Calculations on La3CSb (P4/mbm) with r2SCAN yield a total magnetic moment per atom of 0.00 μ_B/atom.